First-principles data

| Formula | Space group | Method | Result | measured |
|---|---|---|---|---|
| Y3Mn3Ga2Si | P-62m | r2SCAN | ΔE_f -0.54 eV/atom | - |
| rutile TiO2 | - | HSE06+D3 | computed direct band gap 3.47 eV; D_calc 4.38 g/cc | smallest direct gap = 3.2 eV (rutile), density = 4.3 g/cm³ (rutile, 298 K) |
| W2Ni3Si | P63/mmc | r2SCAN | D_calc 13.17 g/cc; energy of cohesion 6.06 eV/atom; DOS(E_F) 0.66 per eV per atom | - |
| SnKBr3 | Pnma, #62 | HSEsol | ΔE_f -1.25 eV/atom | - |
| Mg4N2Se | R-3m, #166 | r²SCANh | computed direct band gap 1.65 eV; D_calc 3.01 g/cc; E_compound − E_competing phases 197 meV/atom | - |
| Hf14Bi | R-3 | a learned potential, Reuss's bound at 300 K, on a structure that the potential relaxed and DFT didn't | Reuss bulk modulus at 300 K from a machine-learning interatomic potential 103.5 GPa | - |
| CaRbBr3 | Pnma, #62 | r²SCAN+rVV10 | ΔE_f -2.21 eV/atom | - |
| As5N2S8Br5 | P1 | r²SCAN+rVV10 | net magnetization 0.00 μB/atom | - |
| Ni3PtS4 | P42/m | PBE | ΔE_f -0.36 eV/atom | - |
| KHBOF3 | P2_1, #4 | HSE06 | computed electronic band gap 8.60 eV | - |
| Ga8Au3Y3 | Immm, #71 | r2SCAN | computed electronic band gap 0.00 eV | - |
| OsCu2Na3O6 | P-1, #2 | r2SCAN | ΔE_f -1.30 eV/atom | - |